First-principles data

Crystal; Case; Theory; Remark; Stable charge from the valence band maximum to the conduction band minimum of Si0.25Ge0.75 [e]
O vacancy with added NH near the interface of SiO2 on relaxed Si0.25Ge0.75(001); 0.0 Å deep in a-SiO2, measured from interface 1; TASK; "one site in one model; shallow levels aren't counted"; 0.00